orthorhombic Te₂S₆ [Fddd, no. 70] (no spin) was studied in r²SCAN+rVV10, where its atomic volume equals 29.2 A^3/atom.